Calculated properties

La2AlSi in Amm2, neutral Al interstitial, 48-atom cell by LDA -> density of states within about 0.4 eV of the Fermi level 0.809 states/eV per atom
TiWO5 in Pmm2, no. 25, tungsten-site niobium (Nb(W)), 12.5% Nb-doped by PBEsol -> density of states within about 0.4 eV of the Fermi level 0.207 states/eV per atom
Pd3NiGe4 in Pm, no. 6 by r²SCAN+SOC -> density of states within about 0.4 eV of the Fermi level 0.288 states/eV per atom
AuCu3 in P63/mmc, no. 194, copper-site cobalt (Co(Cu)), 1 of 18 replaced by r2SCAN (remark: doubtful) -> density of states within about 0.4 eV of the Fermi level 0.335 states/eV per atom, net spin moment of the cell 1.808 μB
Ru2Ni3CuAl6 in P4mm by WC -> density of states within about 0.4 eV of the Fermi level 0.427 states/eV per atom
Ti3Se4 in P63/m, no. 176, selenium-site carbon (C(Se)) (6-fold site), 1 of 16 replaced by r²SCAN+D3(BJ)-ATM (remark: doubtful: the average over energy may be far from the value at the Fermi level itself, and can even change the other way) -> density of states within about 0.4 eV of the Fermi level 0.585 states/eV per atom
PdAl2 in Pnma, Ga substituting for Al (10-fold site), 1 in 16 by PBEsol -> density of states within about 0.4 eV of the Fermi level 0.223 states/eV per atom
MgCu2Zn10 in P-1, no. 2 by HSE06 -> density of states within about 0.4 eV of the Fermi level 0.236 states/eV per atom